Simulation summary

We ran HSE on a (001)-oriented surface of Ta4SiSe8 in F-43m, cubic (film thickness 10.3 Å) (remark: doubtful: it includes the strain energy of another functional's geometry) and found that its γ_surf is 0.12 J/m^2. We ran TASK on a (010)-oriented surface of Ca2VO4 in Pbam, orthorhombic (film thickness 4.6 Å) and found that its magnetic moment is 0.14 μB/atom.